First-principles data

Within r2SCAN+U, BaMo2F8 (Immm) is found to have an effective mass of electrons along the crystallographic a axis of 0.42 mₑ, an electron effective mass along [001] of 4.2 mₑ and a b-axis electron effective mass of 20 mₑ.
Cs2As2OF10 (P21/m) was studied in DFT-r2SCAN, where its electron effective mass along a direction 8° from the reciprocal axis c* equals 0.87 mₑ, its effective electron mass at 8° to the a direction equals 1.1 mₑ and its b-axis electron effective mass equals 1.1 mₑ.
Ca2MnTaO6 (P21/m) was studied in r2SCAN+U, where its b-axis electron effective mass equals 0.70 mₑ and its mn* at 39° to the bc-plane normal equals 7.9 mₑ.
Within r2SCAN+U, NaTaVO5 (C2/c) is found to have a b-axis electron effective mass of 1.5 mₑ, a me* (20° from [001]) of 1.6 mₑ and a mn* at 20° to the bc-plane normal of 2.3 mₑ.
Rb2HfI2Cl4 (I4/mmm) was studied in r2SCAN+rVV10, where its electron effective mass in the ab plane equals 2.3 mₑ and its electron effective mass along [001] equals 0.95 mₑ.
Ca6N2Te3 (I4/mmm) was studied in r2SCAN+rVV10, where its electron effective mass in the ab plane equals 0.71 mₑ and its electron effective mass along [001] equals 0.86 mₑ.
CaV(BO3)2 (P-1) was studied in r2SCAN+U, where its effective mass of electrons at an angle of 2° to the crystallographic b axis equals 2.3 mₑ, its electron effective mass me* at 26° to [10−1] equals 5.3 mₑ and its electron effective mass along a direction 17° from the reciprocal axis c* equals 13 mₑ.
KMnPuTe3 (P21/m) was studied in r2SCAN+rVV10, where its b-axis electron effective mass equals 4.5 mₑ.
Within r2SCAN+rVV10, Ge2SiSe4 (P21/c) is found to have an electron effective mass me* at 19° to [101] of 0.29 mₑ, a b-axis electron effective mass of 0.79 mₑ and an electron effective mass me* at 9° to [10−1] of 3.3 mₑ.
Within r2SCAN+rVV10, NH4CaBr3 (P21) is found to have an effective electron mass at 8° to the a direction of 0.34 mₑ, a b-axis electron effective mass of 0.43 mₑ and an electron effective mass along a direction 8° from the reciprocal axis c* of 0.44 mₑ.
BaGa2GeO6 (C2/c) was studied in DFT-r2SCAN, where its me* (4° from [001]) equals 0.33 mₑ and its me* perpendicular to that axis equals 0.42 mₑ.
AgBiMnCl6 (P-31c) was studied in r2SCAN+U+rVV10, where its electron effective mass in the ab plane equals 0.77 mₑ and its electron effective mass along [001] equals 6.0 mₑ.
Within r2SCAN+rVV10, Sr2CeThAs4 (P2/m) is found to have a b-axis electron effective mass of 19 mₑ.
Within DFT-r2SCAN, AgPO2F2 (C2/c) is found to have a me* (2° from [001]) of 0.75 mₑ, a b-axis electron effective mass of 0.98 mₑ and a mn* at 2° to the bc-plane normal of 1.4 mₑ.
ordered Rb0.5K0.5CoCl4 (P-1) was studied in r2SCAN+U+rVV10, where its me* (8° from [001]) equals 18 mₑ and its effective mass of electrons at an angle of 8° to the crystallographic b axis equals 40 mₑ.
Within DFT-r2SCAN, Cu2MnSiS4 (Pmn21) is found to have an effective mass of electrons along the crystallographic a axis of 2.4 mₑ, an electron effective mass along [001] of 2.6 mₑ and a b-axis electron effective mass of 21 mₑ.
PbCoPaO5 (C2/c) was studied in r2SCAN+U, where its me* (2° from [001]) equals 16 mₑ.
Pb3Se2At2 (C2/m) was studied in r2SCAN+rVV10, where its b-axis electron effective mass equals 0.19 mₑ, its electron effective mass me* at 3° to [101] equals 0.28 mₑ and its me* (20° from [001]) equals 0.37 mₑ.
SnNbI6 (C2/m) was studied in r2SCAN+rVV10, where its b-axis electron effective mass equals 1.9 mₑ, its electron effective mass me* at 2° to [10−1] equals 3.3 mₑ and its electron effective mass me* at 6° to [101] equals 5.5 mₑ.
Within r2SCAN+U, Cs3WF6 (P4/mnc) is found to have an electron effective mass in the ab plane of 0.45 mₑ and an electron effective mass along [001] of 0.49 mₑ.
Rb3CmO4 (P2/c) was studied in DFT-r2SCAN, where its electron effective mass me* at 12° to [101] equals 2.7 mₑ, its b-axis electron effective mass equals 4.5 mₑ and its electron effective mass me* at 8° to [10−1] equals 7.2 mₑ.
IrSiS (P21/c) was studied in DFT-r2SCAN, where its mn* at 2° to the bc-plane normal equals 0.56 mₑ, its b-axis electron effective mass equals 1.4 mₑ and its me* (2° from [001]) equals 1.8 mₑ.
Within r2SCAN+rVV10, Cs2KP (P63/mmc) is found to have an electron effective mass in the ab plane of 0.24 mₑ and an electron effective mass along [001] of 0.26 mₑ.
Within r2SCAN+rVV10, Rb2AcNpTe4 (P2/m) is found to have a b-axis electron effective mass of 0.60 mₑ, an electron effective mass me* at 5° to [101] of 0.63 mₑ and a me* along [10−1] of 1.9 mₑ.